DFT results

gaseous PdO2⁻, doublet, anion of: palladium dioxide by ωB97X-D3(BJ) (remark: a ground state's spin is unsure) => Pd partial atomic charge (Hirshfeld) 0.18 e, minimum Hirshfeld atomic charge q(O) -0.60 e, most positive Hirshfeld charge on a single O atom -0.58 e, unpaired spin population on palladium from Hirshfeld analysis 0.72, min. Hirshfeld spin on one O atom -0.62, most positive spin population of an individual oxygen atom from Hirshfeld analysis 0.91